DFT results

At the DFT-r2SCAN level, Sr3Zn4In2 (C2/m) shows a formation energy of -0.36 eV/atom. According to DFT-r2SCAN, LaNiPdSnAs (P4/nmm) has a formation energy of -0.88 eV/atom.